First-principles data

Experimentally, MgS (Fm-3m) has a formation enthalpy of -333 kJ/mol. Within HSE06, rock-salt magnesium monosulfide is found to have a formation energy from the elements of -1.6 eV per atom. GdAg2 [I4/mmm] was studied in PBE, where its formation energy from the elements equals -0.3 eV per atom. As measured, RbC8 (Fddd) has a formation enthalpy of -48.5 kJ/mol (from graphite and excess metal). stage-1 rubidium graphite was studied in revPBE+D3, where its formation energy from the elements equals 0.0 eV per atom. palladium thiophosphate [P-3m1] was studied in revTPSS, where its formation energy from the elements equals -0.3 eV per atom.